Calculated properties

RbSrF3 (R-3)
functional: DFT-r2SCAN
magnetization M: 0.00 μB/atom

tetragonal FePd$_{3}$ (I4/mmm)
functional: DFT-r2SCAN
magnetization M: 1.04 μB/atom
expt.: FePd3 (phase not stated): saturation moment per atom = 1.09 μB (atomically ordered, extrapolated to 0 K and infinite field, magnetic induction)

La2Be2O5 (Ima2)
functional: DFT-r2SCAN
magnetization M: 0.00 μB/atom

orthorhombic SrZrO$_{3}$ (strontium zirconium oxide) (Cmcm)
functional: DFT-r2SCAN
magnetization M: 0.00 μB/atom

Na2Li5O2Cl3 (I4/mmm)
functional: DFT-r2SCAN
magnetization M: 0.00 μB/atom

cubic perovskite LaScO3 (Pm-3m)
functional: DFT-PBE
magnetization M: 0.00 μB/atom

triclinic Al$_{2}$V$_{3}$Mo$_{7}$O$_{18}$ (P1)
functional: DFT-r2SCAN
remark: the magnetic order is undecided
magnetization M: 0.17 μB/atom

cubic zinc nitride
functional: DFT-HSE06
magnetization M: 0.00 μB/atom

hexagonal Hf$_{2}$Re (P6$_{3}$/mmc)
functional: DFT-PBE
magnetization M: 0.00 μB/atom

LiMoCl4 (P2/c)
functional: r2SCAN+rVV10
magnetization M: 0.00 μB/atom

rhombohedral CdZrO$_{3}$ (cadmium zirconate) (R3c)
functional: DFT-r2SCAN
magnetization M: 0.00 μB/atom

orthorhombic NaZnPO$_{4}$ (sodium zinc phosphate) (Imma)
functional: DFT-r2SCAN
magnetization M: 0.00 μB/atom